Calculated properties

[r2SCAN on r2SCAN+rVV10 geometries] bare (0001)-oriented cobalt surface, surface Co atom (bonded to 9 Co, and to Cl of the adsorbate; 0.1 Å above the adsorbate-free surface's top heavy atom; one of 4 alike) beside intact adsorbed WCl5, θ = 1.19 nm⁻²: ground-state Bader charge of Co = 0.12 e, final-state Bader charge of Co, including the core-hole charge = 0.00 e, site-resolved Co spin moment in the electronic ground state = 1.84 μB, site-resolved Co spin moment after core-hole creation = 0.50 μB